Simulation summary

Crystal & Space group & Case & Functional & Computed energy band gap [eV] \\
\hline
1T-silicon ditelluride & P-3m1 & +2.4% (0001) biaxial strain, out-of-plane dimension fixed & HSE06 & 0.00 \\